First-principles data

At the r2SCAN+rVV10 level, CdCN₂(011̄2)/La₂O₂Se(0001) shows a work per unit area to separate the interface into two free surfaces of 0.922 J m-2, a shortest interatomic distance across the interface of 2.30 angstrom and an interface dipole of 0.586 eV.
At the r2SCAN+rVV10 level, PtAs₂(110)/ZnFe₂O₄(110), coincidence cell 2 shows a work per unit area to separate the interface into two free surfaces of 1.31 J m-2, a shortest interatomic distance across the interface of 2.06 angstrom and an interface dipole of -0.272 eV.
At the r2SCAN+rVV10 level, Tb₂O₂Te(101)/TiO₂(110) (P4₂/mnm) shows a work per unit area to separate the interface into two free surfaces of 0.994 J m-2, a shortest interatomic distance across the interface of 2.30 angstrom and an interface dipole of -1.78 eV.
At the r2SCAN+rVV10 level, KF(100)/cubic CsPbBr₃(100) shows a work per unit area to separate the interface into two free surfaces of 0.309 J m-2, a shortest interatomic distance across the interface of 2.54 angstrom and an interface dipole of -1.13 eV.
According to r2SCAN+rVV10, NbRuSb(100)/LaOF(001) has a work per unit area to separate the interface into two free surfaces of 1.25 J m-2, a shortest interatomic distance across the interface of 2.16 angstrom and an interface dipole of 0.213 eV.
According to r2SCAN+rVV10, Ag(111)/hexagonal Si₃N₄(101̄0), coincidence cell 3 (remark: this method failed a lab check: work of separation) has a work per unit area to separate the interface into two free surfaces of 1.63 J m-2.
At the r2SCAN+rVV10 level, ThOS(001)/HfS₃(001) shows a work per unit area to separate the interface into two free surfaces of 0.275 J m-2, a shortest interatomic distance across the interface of 3.30 angstrom and an interface dipole of 0.152 eV.
According to r2SCAN+rVV10, SrO(100)/ZnSiAs₂(100) has a work per unit area to separate the interface into two free surfaces of 0.360 J m-2, a shortest interatomic distance across the interface of 1.83 angstrom and an interface dipole of -2.03 eV.
At the r2SCAN+rVV10 level, Cu₂O(110)/AgAlSe₂(101) shows a work per unit area to separate the interface into two free surfaces of 0.964 J m-2, a shortest interatomic distance across the interface of 1.79 angstrom and an interface dipole of -0.0589 eV.
At the r2SCAN+rVV10 level, Cu₃Sn(001)/WSi₂(001) shows a work per unit area to separate the interface into two free surfaces of 2.26 J m-2, a shortest interatomic distance across the interface of 2.31 angstrom and a contact potential difference Φ(Cu₃Sn) − Φ(WSi₂) of -0.0398 eV.
According to r2SCAN+rVV10, CaMg₂Sb₂(0001)/InP(111)B, coincidence cell 2 has a work per unit area to separate the interface into two free surfaces of 1.12 J m-2, a shortest interatomic distance across the interface of 2.52 angstrom and an interface dipole of -0.811 eV.
At the r2SCAN+rVV10 level, HfSi(210)/TiGe₂(111) shows a work per unit area to separate the interface into two free surfaces of 2.35 J m-2, a shortest interatomic distance across the interface of 2.49 angstrom and a contact potential difference Φ(HfSi) − Φ(TiGe₂) of -0.280 eV.